{"compound": "HfNi4Zn", "space_group": "F-43m", "method": "PET-OMat-S (machine-learned potential)", "remark": "without LO-TO splitting", "top zone-centre optical mode [cm-1]": 389}
{"compound": "Mo2VSe2Te4", "space_group": "P3m1", "system": "+1% equibiaxial strain in (0001)", "method": "revTPSS", "calculated energy gap [eV]": 0.0}